Simulation summary

HfSiO4 (space group I41/amd), Cu on Hf's site, charge +1, spin 2, about C1 symmetry, nucleus: Hf with 8 O at 2.07 to 2.28 Å, 3.88 Å from the atom with the most spin by PBEsol on HSE06 geometries (remark: hardly checked against measurements for such a metal; a lower, rearranged state exists; the isotropic part lacks core polarization) => A_iso(¹⁷⁷Hf) -3.65 MHz, ¹⁷⁷Hf dipolar HFC A_dip (A∥ = A_iso + 2A_dip) -0.18 MHz
monoclinic HfO2 (space group P2_1/c), nearest-neighbor Lu_Hf–V_O pair, charge 0, spin 1/2, on the O site with 3 Hf at a mean 2.08 Å, about C1 symmetry, nucleus: Hf with 6 O at 2.04 to 2.23 Å, 3.44 Å from the atom with the most spin by HSE (remark: hardly checked against measurements for such a metal; the orbital term is left out, and may be large; the isotropic part lacks core polarization) => A_iso(¹⁷⁷Hf) 82.2 MHz, ¹⁷⁷Hf dipolar HFC A_dip (A∥ = A_iso + 2A_dip) 10.0 MHz
HfZrO4 (space group Pc), Ta on Hf's site next to a vacancy of O, polar orthorhombic phase, Hf and Zr in alternate (001) planes, charge -2, spin 1/2, on the O site with 1 Hf and 2 Zr at a mean 2.11 Å, about C1 symmetry, nucleus: Hf with 7 O at 2.05 to 2.27 Å, 3.45 Å from the atom with the most spin by DD-PBE0 on HSE06 geometries (remark: hardly checked against measurements for such a metal; the isotropic part lacks core polarization) => A_iso(¹⁷⁷Hf) 6.37 MHz, ¹⁷⁷Hf dipolar HFC A_dip (A∥ = A_iso + 2A_dip) 0.18 MHz
alpha-quartz GeO2 (space group P3121), Hf on Ge's site next to N on O's site, charge +1, spin 1, about C1 symmetry, nucleus: Hf with 4 O at 1.90 to 2.27 Å and 1 N at 2.35 Å, part of the defect, 2.35 Å from the atom with the most spin by HSE (remark: the isotropic part lacks core polarization) => A_iso(¹⁷⁷Hf) -14.2 MHz, ¹⁷⁷Hf dipolar HFC A_dip (A∥ = A_iso + 2A_dip) -0.36 MHz